First-principles data

1. CrNi₆Al (space group P4/mmm, tetragonal): MACE-MPA-0 (machine-learned potential) shear modulus (Hill average) 99.73 GPa, Young's modulus (Hill average) 253.4 GPa, elastic constant C11 351.2 GPa, elastic constant C12 72.47 GPa, elastic constant C13 140.7 GPa, elastic constant C33 249.9 GPa
2. CdO (space group P4₂/mnm, tetragonal): PBEsol shear modulus (Hill average) 13.48 GPa, Young's modulus (Hill average) 38.54 GPa, elastic constant C11 92.48 GPa, elastic constant C12 80.40 GPa, elastic constant C13 97.39 GPa, elastic constant C33 156.1 GPa
3. Mg2SSe (space group P-4m2): PBE shear modulus (Hill average) 17.82 GPa, Young's modulus (Hill average) 47.81 GPa, elastic constant C11 80.36 GPa, elastic constant C12 27.31 GPa, elastic constant C13 43.64 GPa
4. La2Ag17 (space group R-3m): PET-OMat-S (machine-learned potential) shear modulus (Hill average) 19.62 GPa, Young's modulus (Hill average) 54.14 GPa, elastic constant C11 104.7 GPa, elastic constant C12 63.63 GPa, elastic constant C13 54.53 GPa, elastic constant C33 119.7 GPa
5. NiAgCu₂ (space group Pmm2, orthorhombic): PET-OMat-S (machine-learned potential) shear modulus (Hill average) 42.02 GPa, Young's modulus (Hill average) 114.3 GPa, Poisson's ratio (Hill average) 0.360, longitudinal speed of sound in a polycrystal 4.535 km/s, transverse speed of sound in a polycrystal 2.123 km/s, elastic Debye temperature 302.0 K
6. InGa5P4 (space group R3m): SevenNet-0 (machine-learned potential) shear modulus (Hill average) 20.93 GPa, Young's modulus (Hill average) 55.88 GPa, elastic constant C11 87.46 GPa, elastic constant C12 42.89 GPa, elastic constant C13 39.90 GPa, elastic constant C33 87.77 GPa
7. Ti₂CoCu (space group P4mm, tetragonal): PET-OMat-S (machine-learned potential) shear modulus (Hill average) 59.35 GPa, Young's modulus (Hill average) 155.6 GPa, elastic constant C11 192.5 GPa, elastic constant C12 111.0 GPa, elastic constant C13 113.8 GPa, elastic constant C33 174.2 GPa
8. WMoNi₃Al₇ (space group P312, trigonal): EAM (force field) (remark: doubtful: it relaxed to a cell whose proportions differ from the given one's by over 8%) shear modulus (Hill average) 33.27 GPa, Young's modulus (Hill average) 88.34 GPa, elastic constant C11 149.6 GPa, elastic constant C12 84.65 GPa, elastic constant C13 47.14 GPa, elastic constant C33 124.2 GPa
9. RbAg3BrICl2 (space group P4/mmm): PET-OMat-S (machine-learned potential) shear modulus (Hill average) 7.87 GPa, Young's modulus (Hill average) 21.09 GPa, elastic constant C11 58.28 GPa, elastic constant C12 27.72 GPa, elastic constant C13 9.86 GPa, elastic constant C33 20.70 GPa
10. cubic perovskite SrHfO₃: PBE shear modulus (Hill average) 98.41 GPa, Young's modulus (Hill average) 245.7 GPa, elastic constant C11 343.7 GPa, elastic constant C12 72.16 GPa, elastic constant C44 79.17 GPa; vs lab value: SrHfO3 (orthorhombic perovskite, Pnma): shear modulus 87.9 GPa (ceramic, 298 K, 91% dense, ultrasonic pulse-echo); SrHfO3 (perovskite, Pnma): Young's modulus 194 GPa
11. LaH₂F (space group P6/mmm, hexagonal): SevenNet-0 (machine-learned potential) shear modulus (Hill average) 22.17 GPa, Young's modulus (Hill average) 60.12 GPa, elastic constant C11 111.8 GPa, elastic constant C12 42.43 GPa, elastic constant C13 24.63 GPa, elastic constant C33 243.2 GPa
12. hexagonal-diamond Ge (space group P63/mmc): Tersoff (force field) shear modulus (Hill average) 58.08 GPa, Young's modulus (Hill average) 138.8 GPa, elastic constant C11 156.6 GPa, elastic constant C12 39.39 GPa, elastic constant C13 31.25 GPa, elastic constant C33 164.9 GPa; vs lab value: Ge (Fd-3m): shear modulus 54.5 GPa (isotropic aggregate from single-crystal elastic data), Young's modulus 132 GPa
13. ordered Sn₀.₅Ge₀.₂₅Si₀.₂₅N (space group Pmc2₁, orthorhombic): PET-OMAD-S (machine-learned potential) shear modulus (Hill average) 79.59 GPa, Young's modulus (Hill average) 196.8 GPa, Poisson's ratio (Hill average) 0.237, longitudinal speed of sound in a polycrystal 6.102 km/s, transverse speed of sound in a polycrystal 3.584 km/s, elastic Debye temperature 500.4 K
14. ordered Hg₀.₅Zn₀.₅Se (space group P6₃mc, hexagonal): PET-OMat-S (machine-learned potential) shear modulus (Hill average) 19.00 GPa, Young's modulus (Hill average) 50.24 GPa, elastic constant C11 70.70 GPa, elastic constant C12 36.02 GPa, elastic constant C13 30.68 GPa, elastic constant C33 88.45 GPa
15. Th₂BiPTe₂ (space group P4̄m2, tetragonal): SevenNet-0 (machine-learned potential) shear modulus (Hill average) 21.41 GPa, Young's modulus (Hill average) 58.36 GPa, elastic constant C11 91.28 GPa, elastic constant C12 64.07 GPa, elastic constant C13 55.37 GPa, elastic constant C33 105.9 GPa
16. PtNi2Si6 (space group P-3m1): SevenNet-0 (machine-learned potential) shear modulus (Hill average) 13.84 GPa, Young's modulus (Hill average) 40.32 GPa, elastic constant C11 169.1 GPa, elastic constant C12 146.7 GPa, elastic constant C13 149.4 GPa, elastic constant C33 192.0 GPa